Crystal; System; Method; Remark; Substitutional N energy relative to the most stable N site there [eV]; Interstitial nitrogen energy relative to the most stable nitrogen state there [eV]
N transport along the coincidence interface of Cu(111) with TaN(0001) of WC type, Ta-terminated; surface cell ratio 4:3, misorientation 30°, ε1 = -0.6% and ε2 = -0.6% in TaN; RPBE; "the same calculation in r2SCAN missed its lab check; an idealized interface"; 0.37; 0.00